Simulation summary

We ran ωB97M-V//ωB97X-D3(BJ) on gaseous O3 (name: ozone) (remark: spin-contaminated) and found that its ionization energy without geometry relaxation is 12.71 eV and its AEA is 2.39 eV.
We ran HSE06 on r²SCAN geometries on an O atom (bonded to 2 In and 2 Zn; 2.99 Å from the defect) at an O vacancy holding two H (charge +2; as one H on metal and a hydroxyl; the missing O was bonded to 2 In and 2 Zn; nearest metals Zn at 2.0 Å, In at 2.1 Å, In at 2.6 Å, Zn at 3.0 Å and Zn at 3.0 Å) in amorphous In-Zn oxide (In:Zn = 1:2) (remark: such values missed their lab check; a learned potential made the glass) and found that its nuclear quadrupole coupling constant C_Q of ¹⁷O is -3.84 MHz.
When the SiHI3(a) → SiHI2(a) + I(a) step on the C49-TiSi2(021) slab terminated by Si (bulk cell with a < c < b) is calculated with rev-vdW-DF2 (remark: not checked against measurements; the surface itself rearranges), the surface reaction energy ΔE, each adsorbate in its own cell is -1.75 eV.
When H2O adsorbed on a full inhibitor layer of trichloro(propyl)silane (bound by Si(nPr)Cl3 + H* → SiC3H7Cl2* + HCl; 2.5 per nm²) on amorphous HfO2 with 6.7 OH per nm² (1.19 nm² cell) is calculated with HSE06-D3(BJ)//r²SCAN+rVV10 (remark: r2SCAN+rVV10 missed its lab check on layers' densities and losses; one patch of a glass that a learned potential made), the adsorption energy for molecular (undissociated) adsorption, negative if favorable is -0.70 eV.
When an O atom (bonded to 2 In and 1 Zn; 3.16 Å from the defect) at interstitial H (charge -1; as H on metal; nearest metals Zn at 1.7 Å, In at 1.9 Å, Ga at 2.9 Å, In at 3.1 Å and Ga at 3.5 Å) in amorphous phase of InGaZnO4 (270 K/ps quench) is calculated with r2SCAN (remark: such values missed their lab check; a learned potential made the glass; usually not the lowest form at this charge; includes a lasting rearrangement of the glass), the nuclear quadrupole coupling constant C_Q of ¹⁷O is 4.20 MHz and the electric field gradient asymmetry parameter is 0.69.
We ran r²SCAN+rVV10 on polar orthorhombic (Pca21) ZrO2 with Y on 6.25% of the cation sites and Nb on 6.25% of the cation sites ((001) film at 0% biaxial strain, one quasi-random Zr28Y2Nb2O64 cell, uniform polarization reversal with the polar and spacer layers swapping roles) and found that its transition-state volume per cation is 34.13 Å3 and its calculated bandgap (at the transition state) is 3.69 eV.
When Pca2₁ HfO2 with 6.25% Sc on cation sites, compensated by vacancies on 1.56% of O sites ((001) film at +2% biaxial strain, one quasi-random Hf30Sc2O63 cell) is calculated with PBEsol (remark: not checked against measurements), the a lattice parameter is 5.326 Å, the cell parameter b is 5.118 Å and the unit-cell parameter c is 4.994 Å.
When MoO2Cl2 adsorbed on a full inhibitor layer of pyridine (bound by pyridine → pyridine*; 2.1 per nm²) on amorphous SiO2 surface bearing 4.1 OH groups per nm² (1.45 nm² cell, gas at 10 Pa) is calculated with transition-state theory on HSE06-D3(BJ)//r²SCAN+rVV10 (remark: not checked against measurements; one patch of a glass that a learned potential made; the slab has a lower form; with estimated vibrations), the base-10 logarithm of the equilibrium fractional coverage of the intact adsorbate at 400 °C, without reactions is -5.4.
We ran transition-state theory on optB88-vdW//r²SCAN+rVV10 on the reaction O-[C3H9Si]* + Ru(EtCp)2 → O-Ru(EtCp)* + [C3H9Si]EtCp (Ru(EtCp)2 = bis(ethylcyclopentadienyl)ruthenium) at a full inhibitor layer of (dimethylamino)trimethylsilane (bound by SiMe3(NMe2) + H* → SiC3H9* + C2H7N; 3.4 per nm²) on amorphous TiO2 surface bearing 4.1 OH groups per nm² (1.46 nm² cell, gas at 10 Pa) (remark: not checked against measurements; one patch of a glass that a learned potential made; with estimated vibrations) and found that its k_B T² d ln k_des/dT for the gaseous product at 250 °C is 1.13 eV and its log10 k_des (k_des in s⁻¹) for the gaseous product at 250 °C is 7.2.
We ran harmonic transition-state theory on rev-vdW-DF2 on SiCl2 transfer from adsorbed cyclo[CH(SiCl2)CHCHCHCH] to the Si-terminated PtSi(011) surface (indexed with b < a < c) to leave adsorbed Cp (remark: this method missed its lab check on barriers) and found that its log10 of the rate constant of the forward reaction in s⁻¹ at 200 °C is -1.2, its log10 of the rate constant of the forward reaction in s⁻¹ at 300 °C is 1.4, its log10 of the rate constant of the forward reaction in s⁻¹ at 400 °C is 3.3 and its log10 of the reverse rate coefficient in s⁻¹ per surface site at 300 °C, for unit coverages of the reacting species is 5.9.
We ran r²SCAN with semicore states on an O atom (bonded to 3 In at 2.12 to 2.21 Å) in amorphous In-Ga-Zn oxide (In:Ga:Zn = 4:2:3) (defect-free, quenched sample 5) (remark: such values missed their lab check; a learned potential made the glass) and found that its nuclear quadrupole coupling constant C_Q of ¹⁷O is 3.80 MHz.
When K incorporated on the Ge sublattice in α-GeTe [R3m, #160] (with the pure elements as reservoirs) is calculated with HSE06 (remark: not checked against measurements), the midgap formation energy is -1.51 eV, the thermodynamically stable charge state at E_F = E_VBM + E_g/2 is -1 e and the formation energy (charge -1, Fermi level at VBM) is -1.14 eV.
We ran rev-vdW-DF2 with spin-orbit coupling on 1L-WSe2/1L-MoSe2/1L-WSe2 (AbA CaC AbA) (sites lettered from the bottom, anions in capitals, strained to a common lattice) (remark: not checked against measurements) and found that its layer-resolved CBM weight (layer 2, numbered bottom to top) is 65 % and its layer-resolved CBM weight (layer 3, numbered bottom to top) is 17 %.
When the aqueous conversion of [Fe(C5H7O2)(OH)(H2O)3]⁺ (octahedral, sextet, ligand bound by 2 carbonyl O) to [Fe(C5H7O2)(OH)(H2O)2]⁺ (trigonal bipyramidal, sextet, ligand bound by 2 carbonyl O) (balanced by liquid water; ligand, in any protonation state: acetylacetonate) is calculated with ωB97M-V/SMD//B3LYP-D4 with no outer waters (remark: not checked against measurements), the standard free energy change ΔG° at 25 °C is 11.3 kJ mol⁻¹.
We ran r²SCAN + T-matrix and Boltzmann transport on Be incorporated on the B sublattice in zincblende BP [F-43m, #216] (charge -1, no free-carrier scattering, 1e20 defects/cm³) (remark: this method missed its lab check on dopants that give free carriers) and found that its phonon thermal conductivity at 300 K with mean free paths limited to 20 nm by boundary scattering is 30.8 W/(m·K), its phonon thermal conductivity at 300 K with mean free paths limited to 100 nm by boundary scattering is 83.0 W/(m·K) and its phonon thermal conductivity at 300 K with mean free paths limited to 1000 nm by boundary scattering is 193 W/(m·K).
When the gas-phase reaction MoOCl4 → MoOCl3 + Cl is calculated with ωB97M(2)//PBE0-D3(BJ), the ΔH_rxn at 298 K is 202.8 kJ mol⁻¹.
We ran r²SCAN+rVV10 on polar orthorhombic (Pca21) ZrO2 with Fe on 18.8% of the cation sites and compensating vacancies on 4.69% of the O sites (stress-free, one quasi-random Zr26Fe6O61 cell, single domain, axis 1 the long one and 3 along the polarization as counted from fluorite) (remark: not checked against measurements) and found that its elastic modulus C44 is 62 GPa, its elastic modulus C55 is 41 GPa and its elastic modulus C66 is 87 GPa.
We ran PBEsol on a single Mo adatom on Mo(110) with a 3:1 Mo:Cr mixed surface layer (remark: the same calculation in r2SCAN+rVV10 missed its lab check on metal adatoms; the added element's arrangement is assumed) and found that its E_ad, free-atom reference (negative for exothermic adsorption) is -6.279 eV.
We ran r²SCAN+rVV10 on wurtzite Al0.75Sc0.25N:Ti with 12.5% cation-site substitution and 4.17% of cation sites vacant for charge compensation (stress-free, one quasi-random Al28Sc12Ti6N48 cell) and found that its calculated density is 3.464 g/cm3, its effective frequency of polar phonons polarised perpendicular to c is 604 cm⁻¹ and its effective IR-active phonon frequency for E ∥ c is 390 cm⁻¹.
We ran B2GP-PLYP-D3(BJ)//ωB97X-D3(BJ) on dissociative ionization of gaseous RuF2 into RuF + F⁺ + 2 e⁻ by electron impact (remark: not checked against measurements) and found that its 0 K thermochemical limit for the reaction is 22.56 eV.
We ran transition-state theory on rev-vdW-DF2//r²SCAN+rVV10 on the reaction GeH4(g) → GeH3* + H* (dissociative adsorption) at two neighbouring rebonded atoms at a step's foot (bare Ge and bare Ge) on otherwise H-covered Si(001)-2×1 with rebonded SB steps (4.73 nm² cell) (remark: r2SCAN+rVV10 missed its lab check on barriers) and found that its log10 of the gas-surface reaction rate in s⁻¹ per free site at a reactant gas pressure of 1 Torr and 600 °C is 4.5, its log10 of the gas-surface reaction rate in s⁻¹ per free site at a reactant gas pressure of 1 Torr and 800 °C is 4.3, its log10 of the gas-surface reaction rate in s⁻¹ per free site at a reactant gas pressure of 1 Torr and 1000 °C is 4.2, its base-10 logarithm of the rate constant (s⁻¹) at 400 °C, with the adsorbed state as the initial state is 11.0, its base-10 logarithm of the rate constant (s⁻¹) at 600 °C, with the adsorbed state as the initial state is 11.2 and its base-10 logarithm of the rate constant (s⁻¹) at 800 °C, with the adsorbed state as the initial state is 11.3.
When a C atom (in C3H8N; bonded to 2 H, N and C) of the adsorbed product of the step Hf(NEtMe)4 → Hf(NEtMe)3* + NEtMe* on clean α-Al2O3(0001) slab (coverage 0.73 per nm²) is calculated with PBEsol ΔSCF on r²SCAN+rVV10 geometries (remark: its lab check passed, but had no case like this; the product may have lower forms), the C 1s BE (vs. E_vac of the adsorbate-free surface, one-point calibration to experiment) is 289.58 eV.
When a single nitrogen adatom on the clean tantalum-terminated (0001) surface of θ-TaN is calculated with transition-state theory on r²SCAN+rVV10 with rev-vdW-DF2's prefactor (remark: this method missed its lab check on barriers; the slab's magnetism may be an artefact), the site-to-site jump frequency per path along the easiest direction at 25 °C is 140000 s⁻¹, the site-to-site jump frequency per path along the easiest direction at 100 °C is 5.3e+06 s⁻¹, the site-to-site jump frequency per path along the easiest direction at 250 °C is 3.3e+08 s⁻¹ and the site-to-site jump frequency per path along the easiest direction at 400 °C is 3.3e+09 s⁻¹.
We ran r²SCAN+rVV10 on rev-vdW-DF2 geometries on Nb/1H-NbS2 monolayer with one upper-face S monovacancy (one Nb atom, no substrate) (remark: this method missed its lab check; noisy, as this method makes the sheet falsely magnetic) and found that its binding energy at the most stable site, relative to the free atom (positive = bound) is 6.25 eV, its saddle-point energy for permeation relative to the free atom is -4.39 eV, its energy at the most stable site relative to an adatom on the pristine sheet is 0.11 eV and its transition-state energy of through-layer migration, adatom on the pristine layer as reference is 1.97 eV.
When [Cu(C2H2N3)(H2O)4]+ in water (square pyramidal, doublet, ligand bound by 1 ring N; ligand, in any protonation state: 1,2,3-triazole) is calculated with ωB97M-V/SMD//B3LYP-D4 with no outer waters, the orbital energy of the HOMO is -9.600 eV, the orbital energy of the possibly diffuse LUMO is -0.869 eV, the solvation energy ΔE_solv in implicit solvent is -325.3 kJ mol⁻¹ and the dipole moment in the center-of-mass frame is 11.97 D.
We ran B2GP-PLYP-D3(BJ)//ωB97X-D3(BJ) on the gas-phase dissociative electron attachment e⁻ + GaMe2(dmp) → GaMe2 + dmp⁻ (dmp: 3-dimethylaminopropyl) (remark: not checked against measurements) and found that its 0 K thermochemical limit for the reaction is 3.95 eV.
We ran PBEsol on diffusion of the Al self-interstitial along the Σ3 (112)[1-10] symmetric tilt grain boundary in CsCl-type RhAl (remark: not checked against measurements; a path might leave an antisite behind) and found that its ΔE_m ([11-1]) is 1.10 eV, its excess migration barrier over bulk for the easiest direction is 0.35 eV and its migration barrier in the easiest direction minus the bulk's, plus the segregation energy is -2.70 eV.
When Pca2₁ Hf0.5Zr0.5O2 with 3.12% Gd on cation sites and 1.56% F on anion sites (stress-free, one quasi-random Zr16Hf15GdO63F cell, single domain, axis 1 the long one and 3 along the polarization as counted from fluorite) is calculated with HSE06 (remark: not checked against measurements), the elastic modulus C44 is 92 GPa, the elastic modulus C55 is 84 GPa and the elastic modulus C66 is 124 GPa.
When the decomposition of chemisorbed or physisorbed CH3N to surface-bound CH3 and N on Ni/Si-terminated NiSi(111) is calculated with harmonic transition-state theory on RPBE//rev-vdW-DF2, the log10 of the rate constant of the forward reaction in s⁻¹ at 200 °C is -8.7, the log10 of the rate constant of the forward reaction in s⁻¹ at 300 °C is -4.9, the log10 of the rate constant of the forward reaction in s⁻¹ at 400 °C is -2.1 and the log10 of the reverse rate coefficient in s⁻¹ per surface site at 300 °C, for unit coverages of the reacting species is -10.0.
We ran BEEF-vdW on rev-vdW-DF2 geometries on an ordered monolayer of the carboxylic acid C5H10O2 (R-COOH → RCOO* + ½ H2, R = butyl) on adsorbate-free TiN(100) (remark: not checked against measurements; a small difference, which magnifies errors) and found that its incremental reaction energy per added molecule (3.20 → 3.74 nm⁻², negative if exothermic) is -2.6 eV and its incremental reaction energy per added molecule (3.74 → 4.48 nm⁻², negative if exothermic) is -2.4 eV.
We ran r²SCAN-D4/SMD//B3LYP-D4 with no outer waters on the reaction [CeF2(H2O)6]⁺ + F⁻ ⇌ [CeF3(H2O)3] + 3 H2O in aqueous solution (remark: the same calculation in ωB97M-V/SMD missed its lab check; the method's mean absolute error on like measurements is 8.8 log units; Ce's f orbital was held fixed, which can move it by several kJ/mol) and found that its log10 of the complex formation constant at 25 °C is 14.5.
When the gas-phase reaction TiCl3(O2CH) → TiCl3 + O2CH is calculated with PBE0-D3(BJ) (remark: not checked against measurements), the bond dissociation enthalpy at 298 K is 360.2 kJ mol⁻¹ and the ΔrS(298 K, 1 bar) is 177 J/(mol K).